First-principles data

Within PET-MAD-S 1.6+D3(BJ) (machine-learned potential), orthorhombic SnI3Br (Pmn21, orthorhombic) (remark: without LO-TO splitting) is found to have a top zone-centre optical mode of 257 cm^-1.
Within HSE06, tetragonal Al2InMn (I4/mmm, tetragonal) (remark: doubtful; without LO-TO splitting) is found to have a top zone-centre optical mode of 235 cm^-1.
Within PET-OMAD-S (machine-learned potential), Sn3Si5 (Pmm2) (remark: without LO-TO splitting) is found to have a top zone-centre optical mode of 439 cm^-1.
orthorhombic In4AuPd5 (Immm, orthorhombic) was studied in MACE-MPA-0 (machine-learned potential) (remark: without LO-TO splitting), where its top zone-centre optical mode equals 180 cm^-1.
Within PET-OMat-S (machine-learned potential), hexagonal ZnAgAs (P63mc, hexagonal) (remark: without LO-TO splitting) is found to have a top zone-centre optical mode of 214 cm^-1.
Within SevenNet-0 (machine-learned potential), tetragonal Ir6PtNi (P4/nmm, tetragonal) (remark: without LO-TO splitting) is found to have a top zone-centre optical mode of 186 cm^-1.
Within MACE-MPA-0 (machine-learned potential), WCo5Pd2 (Fmmm) (remark: without LO-TO splitting) is found to have a top zone-centre optical mode of 233 cm^-1.
Within PET-OMAD-S (machine-learned potential), tetragonal TaZr4N4 (I4/m, tetragonal) (remark: without LO-TO splitting) is found to have a top zone-centre optical mode of 568 cm^-1.